Calculated properties

According to Stillinger-Weber (force field), Zn4SSeTe2 (Cm) (+3% uniaxial strain along [010]) has a min. optical phonon freq. at Γ (imag. as negative) of 78.60 cm^-1. According to HSE06 hybrid DFT, Mg2NbZn3 (#123) has a min. optical phonon freq. at Γ (imag. as negative) of 80.23 cm^-1. According to MACE-MPA-0 (machine-learned potential), CaSiTeO6 (P-6c2) has a min. optical phonon freq. at Γ (imag. as negative) of 54.90 cm^-1. According to HISS, Al3InP4 (#25) has a min. optical phonon freq. at Γ (imag. as negative) of 91.34 cm^-1.